DFT (r2SCAN) run on HfPtSi₂ (Cmcm, orthorhombic) finished: elastic stiffness C11 = 227 GPa, elastic stiffness C12 = 112 GPa, elastic stiffness C13 = 130 GPa, elastic stiffness C22 = 332 GPa, elastic stiffness C23 = 144 GPa, elastic stiffness C33 = 259 GPa
DFT (r2SCAN) run on Ti₃Pd₂Al₃ (Immm, orthorhombic) finished: elastic stiffness C11 = 170 GPa, elastic stiffness C12 = 93.1 GPa, elastic stiffness C13 = 129 GPa, elastic stiffness C22 = 176 GPa, elastic stiffness C23 = 114 GPa, elastic stiffness C33 = 186 GPa
DFT (r2SCAN) run on ZrAs (Fm-3m) finished: elastic stiffness C11 = 306 GPa, elastic stiffness C12 = 35.8 GPa, elastic stiffness C44 = 41.0 GPa
DFT (r2SCAN) run on KGd₂CuS₄ (Cmcm, orthorhombic) finished: elastic stiffness C11 = 119 GPa, elastic stiffness C12 = 33.3 GPa, elastic stiffness C13 = 25.2 GPa, elastic stiffness C22 = 82.3 GPa, elastic stiffness C23 = 39.4 GPa, elastic stiffness C33 = 104 GPa